Calculated properties

MACE-MPA-0 (machine-learned potential) gives BiSc₂LiO₆ [R3] (R3 ordering, 75% unlike pairs) a relative energy vs. the R3 ordering with 100% heteroatomic pairs of -13.77 meV/atom.

DFT-r2SCAN predicts that Fe₂Ba₂OSe₂Cl₂ [I4/mmm] has a calculated density of 5.211 g/cm3, an average nearest-neighbour interatomic distance of 2.686 Å, a length of lattice vector a of 4.375 Å, a c-axis lattice parameter of 21.02 Å and a mean Cl-site bond distance (CN = 8) of 3.055 Å.

DFT-r2SCAN gives Sr2MgCl6 [C2/m] a formation energy per atom of -2.53 eV/atom.

DFT-r2SCAN gives Li₅La [F4̄3m] an average DOS within approximately ±0.2 eV of the Fermi level of 0.567 states/eV per atom, a Hill-averaged shear modulus GH of 8.75 GPa, a VRH Young's modulus of 22.42 GPa, an elastic constant C11 of 27.78 GPa, an elastic constant C12 of 11.69 GPa and an elastic constant C44 of 9.25 GPa.